First-principles data

## monoclinic Ag2HgSeSiTe3 [No. 8], carriers: holes, per-atom: 0.05
PBEsol results
superconducting transition temperature at a doping of 0.05 holes per atom: 0.0 K
superconducting Tc from an anisotropic calculation at a hole concentration of 0.05 per atom: 0.1 K
e-ph coupling parameter with 0.05 electrons removed per atom: 0.36
ω_log at 0.05 holes/atom: 4.8 meV